DFT results

Au2Rb5CsC8N8 (space group P1, no. 1) | HISS+SOC (remark: doubtful: the cell isn't fully relaxed) | excess enthalpy over a mechanical mixture of R3c Cs3AuC4N4 and R3c Rb3AuC4N4: 1.127 meV per atom